Computed values

We ran binary-encounter-Bethe (BEB) theory on Hartree-Fock orbitals with an ωB97M-V threshold on gaseous Zr(NHMe)4 (name: tetrakis(methylamido)zirconium) (remark: not checked against measurements; Hartree-Fock's electronic state may differ from DFT's) and found that its total electron ionization cross section at 10 eV is 0.813 Å², its total electron ionization cross section at 12 eV is 2.06 Å², its total electron ionization cross section at 15 eV is 4.39 Å², its total electron ionization cross section at 20 eV is 9.79 Å², its total electron ionization cross section at 30 eV is 17.6 Å² and its total electron ionization cross section at 50 eV is 24.2 Å².
We ran HSE06 hybrid DFT on an interstitial Nb atom in diamond cubic Si [Fd-3m, cubic] (most stable configuration of each charge state) and found that its charge-state +2 relaxation volume, Fermi level pinned to the valence band edge is 12.2 Å^3, its V_rel (q = +2, EF = CBM) is 6.5 Å^3, its ∂E^f/∂ε_biax, (001) plane, tensile ε > 0, q = +2, EF = VBM is -93 meV/% and its dE^f/dε under [110] uniaxial tension, charge state +2, EF = EV is -44 meV/%.
When WOCl4 adsorbed on a-Si3N4 slab terminated by NH2 (4.3 nm⁻²) and NH (4.3 nm⁻²) (1.16 nm² surface unit cell) is calculated with rev-vdW-DF2//r²SCAN+rVV10 (remark: not checked against measurements; includes a surface proton's move; one patch of a glass that a learned potential made; the slab has a lower form), the molecular adsorption energy (negative if bound) is -1.79 eV.
We ran r²SCAN-D4//ωB97X-D3(BJ) on the gas-phase ion-pair formation e⁻ + GeH3(OtBu) → GeH3⁻ + OtBu⁺ (rearranged) + e⁻ (remark: not checked against measurements) and found that its minimum energy thermochemically required for the reaction at 0 K is 7.83 eV.
When Mn on the Ga site in zinc-blende GaSb (under the most favourable growth conditions for the dopant, Δμ_Mn = -0.38 eV and Δμ_Ga = -0.19 eV relative to the elemental phases) is calculated with r²SCAN+rVV10 with HSE06 band edges (remark: an unsure finite-size correction; not checked against measurements), the E_f(q = 0, EF = E_VBM) is 1.02 eV, the E_f(q = -1, EF = E_VBM) is 1.14 eV and the defect formation energy at mid-gap is 0.70 eV.
When the reaction Ru(tmm)(CO)3 → Ru(tmm)(CO)2* + CO* (Ru(tmm)(CO)3 = tricarbonyl(trimethylenemethane)ruthenium) at a full inhibitor layer of 3-hexyne (bound by hexyne → C6H9* + ½ H2; 3.2 per nm²), less one molecule per cell, on pristine Ru(0001) (1.57 nm² surface unit cell) is calculated with r²SCAN+rVV10 (remark: the inhibitors move aside, over an unknown barrier), the Bader partial charge on the reacting C atom in the transition-state structure is 0.72 e.
We ran rev-vdW-DF2//r²SCAN+rVV10 on the reaction GeH3C4H9(g) → GeH2C4H9* + H* (dissociative adsorption) at two bonded surface atoms (bare Ge and bare Ge) on otherwise H-passivated Ge(110) surface (surface cell area 1.36 nm²) (remark: not checked against measurements) and found that its ΔE_ads before reaction (negative if bound) is -0.52 eV and its reaction energy with the separated reactants as the zero of energy, to the product is -1.50 eV.
When H_i (intralayer) in free-standing monolayer 1T-ZrS2 is calculated with rev-vdW-DF2 (remark: depends on the cell's size; the same atoms are lower as another defect; one charge is never the lowest in HSE06 (negative U); such values missed their lab check), the (0/-1) charge transition level above the VBM is 0.48 eV, the (0/-1) charge transition level below the CBM is 0.65 eV and the ε(0/-1) − E_vac is -6.11 eV.
We ran HISS on Mn on Si's site in zinc-blende SiGe [F-43m] (an ordered alloy, net spin 3 μB at charge 0 and 4 μB at charge -1) (remark: may be a broken-symmetry spin state) and found that its configuration coordinate displacement ΔQ for the 0/-1 transition is 2.71 amu^½ Å and its largest single-atom relaxation between charge states 0 and -1 is 0.14 Å.
We ran transition-state theory on r²SCAN-D4//PBE0-D3(BJ) on the gas-phase reaction Ti(OEt)4 + NH3 → Ti(NH2)(OEt)3 + EtOH (remark: not checked against measurements; the saddle lies below the separated products; the barrier from the reactants' complex may be much higher) and found that its decadic logarithm of the rate per molecule (s⁻¹) at T = 200 °C with 100 Pa of the co-reactant is -3.4, its decadic logarithm of the rate per molecule (s⁻¹) at T = 300 °C with 100 Pa of the co-reactant is -2.4 and its decadic logarithm of the rate per molecule (s⁻¹) at T = 400 °C with 100 Pa of the co-reactant is -1.6.
When an amorphous Al2O3/bixbyite In2O3(001) heterostructure containing a near-interface N_O center with extra H (7.2 Å past interface 1 into the bixbyite In2O3) is calculated with HSE06 hybrid DFT (remark: one site in one model; not checked against measurements), the binding energy (positive if bound) relative to interstitial H 7.3 Å into the bixbyite In2O3 (Fermi level at mid-gap of bixbyite In2O3) is -0.03 eV and the binding energy (positive if bound) relative to interstitial H 7.3 Å into the bixbyite In2O3 (Fermi level at the CBM of bixbyite In2O3) is 1.12 eV.
We ran r²SCAN+rVV10 on Na on the Mo site in 3R-MoS2 [R3m, rhombohedral] (remark: the spin is unsure) and found that its unpaired electron count at charge 0 is 1, its unpaired electron count at charge -2 is 1, its unpaired electron count at charge -3 is 0.0, its local magnetic moment on the Na atom in charge state 0, within its PAW sphere is 0.00 μB and its local magnetic moment on the Na atom in charge state -2, within its PAW sphere is 0.00 μB.
When gaseous In(vinyl)2 (name: divinylindium) is calculated with ωB97M-V//ωB97X-D3(BJ), the In 5p contribution to the hole orbital after ionisation without geometry relaxation is 41 %, the In 5s contribution to the hole orbital after ionisation without geometry relaxation is 26 %, the C 2p contribution to the hole orbital after ionisation without geometry relaxation is 18 %, the C 2s contribution to the hole orbital after ionisation without geometry relaxation is 5 %, the share of the vertical-ionization hole orbital not accounted for by the isolated atoms' occupied shells is 6 % and the rms radius of the orbital vacated by ionization without geometry relaxation is 2.0 Å.
We ran r2SCAN meta-GGA on a native Si interstitial in HfSi [Pnma, orthorhombic] (remark: not checked against measurements) and found that its migration volume along a is 5.1 Å^3, its ν0 (Vineyard), a-axis hop is 2.5 THz and its magnitude of the unstable-mode frequency at the saddle point along the a direction is 2.3 THz.
When the gas-phase reaction InCl3(PH3) → InCl3 + PH3 is calculated with a collision-limit estimate on r²SCAN-D4//PBE0-D3(BJ) (remark: not checked against measurements), the upper-limit estimate of log10(k∞ / s⁻¹) at T = 200 °C is 9.2, the upper-limit estimate of log10(k∞ / s⁻¹) at T = 300 °C is 10.5 and the upper-limit estimate of log10(k∞ / s⁻¹) at T = 400 °C is 11.5.
We ran ωB97X-D3(BJ) on the transition state of the gas-phase abstraction Ru(EtCp)(dmpd) + H → Ru(cyclo[C(CH2CH2)CHCHCHCH])(dmpd) + H2 (doublet path; dmpd: 2,4-dimethylpentadienyl) and found that its unsigned imaginary frequency νi is 1401 cm-1, its Hirshfeld partial charge summed over the first reactant's atoms is 0.04 e and its Nα − Nβ on the first reactant fragment is 0.61.